Computed values

Ru at the Σ7 (321)/[-111] symmetric tilt GB in bcc Mo, one impurity atom per 0.93 nm²
functional: PBEsol
remark: only its sign in r2SCAN was checked against measurements
Rice-Wang ΔW_sep per solute, most favorable free-surface site on either side of the fracture (< 0 embrittling): 0.13 eV

S atom at the [1-100]-axis symmetric tilt grain boundary on the (11-23) plane of hcp Ru, one impurity atom per 0.83 nm²
functional: r2SCAN
remark: only its sign was checked against measurements; the host has moments that may be an artifact
Rice-Wang ΔW_sep per solute, most favorable free-surface site on either side of the fracture (< 0 embrittling): -2.92 eV
change in ideal work of separation per area, solute in its most stable free-surface site on either side: -0.57 J/m²

Te at the Σ9 (221)[1-10] symmetric tilt grain boundary in fcc Cu, one solute atom per 0.77 nm²
functional: PBEsol
remark: only its sign in r2SCAN was checked against measurements
ΔW_sep per solute atom (Rice-Wang), as-cleaved solute site, negative for embrittlement: -2.36 eV